DFT results

crystal  space group  theory  result
Ti8CoNi3  P4/mmm  r2SCAN  ρλ along the worst axis 45.6 ×10⁻¹⁶ Ω m²
orthorhombic Al₂ZnIr₂NiHf₃  Amm2  r2SCAN  ρλ along the worst axis 46.0 ×10⁻¹⁶ Ω m²
tetragonal GaCu₄Ca₂Si₃  P4̄m2  r2SCAN  ρλ along the worst axis 13.7 ×10⁻¹⁶ Ω m²
tetragonal Rh₂Y₂Ca  P4/mbm  r2SCAN  ρλ along the worst axis 26.9 ×10⁻¹⁶ Ω m²
tetragonal FeTi₂Zr  P4/mmm  r2SCAN  ρλ along the worst axis 13.0 ×10⁻¹⁶ Ω m²; transport spin polarization 11 %
monoclinic Sn₄Cu₄Ca₃  C2/m  r2SCAN  ρλ along the worst axis 30.6 ×10⁻¹⁶ Ω m²
trigonal SnRh₃Mg₂  P3̄m1  r2SCAN  ρλ along the worst axis 25.0 ×10⁻¹⁶ Ω m²
monoclinic Ni₂La₆N  P2₁/c  r2SCAN  ρλ along the worst axis 39.3 ×10⁻¹⁶ Ω m²; transport spin polarization -2 %
monoclinic Mo₂Ta₅Ti₅  C2/m  r2SCAN  ρλ along the worst axis 12.4 ×10⁻¹⁶ Ω m²
trigonal IrNiTeO₆  P3̄1c  r²SCAN+U  ρλ along the worst axis 150 ×10⁻¹⁶ Ω m²; transport spin polarization -100 %
rhombohedral Ru₄Zr₃Sb  R3̄m  r2SCAN  ρλ along the worst axis 26.3 ×10⁻¹⁶ Ω m²; transport spin polarization 46 %
orthorhombic Pt₆Co₂V  Fmmm  r2SCAN  ρλ along the worst axis 18.7 ×10⁻¹⁶ Ω m²; transport spin polarization 33 %
orthorhombic Ga₅Pt₄Y₂  Fmmm  r2SCAN  ρλ along the worst axis 31.9 ×10⁻¹⁶ Ω m²
Ti5Si3O  P63/mcm  r2SCAN  ρλ along the worst axis 31.8 ×10⁻¹⁶ Ω m²
tetragonal Ni₉MnLa₂  P4/mmm  r2SCAN  ρλ along the worst axis 30.8 ×10⁻¹⁶ Ω m²; transport spin polarization 8 %
rhombohedral Cu₂Ni₇Ca₃  R3̄m  r2SCAN  ρλ along the worst axis 22.5 ×10⁻¹⁶ Ω m²; transport spin polarization 10 %
monoclinic Pt₃RhSb₄  P2/m  r2SCAN  ρλ along the worst axis 14.3 ×10⁻¹⁶ Ω m²
rhombohedral Ir₁₂LaB₆  R3̄m  r2SCAN  ρλ along the worst axis 18.2 ×10⁻¹⁶ Ω m²
orthorhombic Rh₂Mg₅Y  Immm  r2SCAN  ρλ along the worst axis 19.6 ×10⁻¹⁶ Ω m²
monoclinic Pt₂Ni₃Ti₄  C2/m  r2SCAN  ρλ along the worst axis 28.3 ×10⁻¹⁶ Ω m²
tetragonal Al₂Rh₃Nb  P4/mmm  r2SCAN  ρλ along the worst axis 15.4 ×10⁻¹⁶ Ω m²
tetragonal Ga₂Cu₅Mg  P4/mmm  r2SCAN  ρλ along the worst axis 11.0 ×10⁻¹⁶ Ω m²
orthorhombic RhMgSr  Pnma  r2SCAN  ρλ along the worst axis 28.7 ×10⁻¹⁶ Ω m²
orthorhombic In₄CuRhSc₂  Amm2  r2SCAN  ρλ along the worst axis 35.8 ×10⁻¹⁶ Ω m²
monoclinic Cu₅Ni  Cm  r2SCAN  ρλ along the worst axis 8.71 ×10⁻¹⁶ Ω m²
hexagonal CuCa₆Sb₂  P6̄2m  r²SCAN+rVV10  ρλ along the worst axis 811 ×10⁻¹⁶ Ω m²
tetragonal In₆MgLa  P4/mmm  r2SCAN  ρλ along the worst axis 11.9 ×10⁻¹⁶ Ω m²
rhombohedral PdCoFe₆  R3̄m  r2SCAN  ρλ along the worst axis 14.3 ×10⁻¹⁶ Ω m²; transport spin polarization 88 %
PtCu6Au  P4/mmm  r2SCAN  ρλ along the worst axis 12.1 ×10⁻¹⁶ Ω m²
tetragonal SnAl₂Ga₂  I4/mmm  r2SCAN  ρλ along the worst axis 15.9 ×10⁻¹⁶ Ω m²
trigonal Sn₆CaBa₂  P3̄m1  r2SCAN  ρλ along the worst axis 64.0 ×10⁻¹⁶ Ω m²
Sc3FeCo8  R3m  r2SCAN  ρλ along the worst axis 15.8 ×10⁻¹⁶ Ω m²; transport spin polarization 39 %